Compound & Space group & Functional & Ionisation energy [eV] \\
\hline
cubic Cs$_2$NaP$_3$O$_6$S$_3$ (110) & P2$_1$3 & r²SCAN & 5.81 \\
rhombohedral KNb$_3$O$_6$(SeO$_3$)$_2$ (0001) & R32 & r²SCAN & 5.34 \\
monoclinic TlGaAlI$_3$ (013) & P2$_1$/m & r²SCAN+rVV10 & 4.79 \\
orthorhombic Ba$_2$Re$_2$O$_9$ (110) & Pnma & r²SCAN & 6.32 \\